Simulation summary

Calculations on the recoil ejection of Hf from the surface of rearranged form of bare monoclinic HfO2(001) (kick along the outward normal to the Hf atom, which has 5 Hf-O bonds to the surface and lies 0.92 Å below the highest atom, 1.06 nm² cell at 0 K) with RPBE on r2SCAN geometries (remark: not checked against measurements) yield a frozen-atom removal energy (to take neutral Hf far away with every atom frozen) of 21.19 eV.